First-principles data

According to transition-state theory on rev-vdW-DF2//r2SCAN+rVV10, the etch step *Ir + *F → IrF(g) (the Ir is an adatom, and takes F from the terrace) on F-covered Ir(111) (1.0 F atoms per nm² on the terrace) (in-plane supercell area: 1.02 nm2) (remark: not checked against measurements; another form of the site takes a further ligand with no barrier; its electronic state is in doubt; the products lie above the transition state; the saddle may be that of another motion) has a log10 of the barrier-crossing rate constant in s⁻¹ at 25 °C of 7.7, a log10 of the barrier-crossing rate constant in s⁻¹ at 250 °C of 9.8 and a log10 of the barrier-crossing rate constant in s⁻¹ at 600 °C of 10.9. At the PBE0-D3(BJ)//ωB97X-D3(BJ) level, the gas-phase dissociative ionization e⁻ + ZrCl4(NCMe) → ZrCl4⁺ + MeCN + 2 e⁻ (NCMe: acetonitrile) (remark: not checked against measurements) shows a thermodynamic threshold (T = 0 K) of 11.82 eV.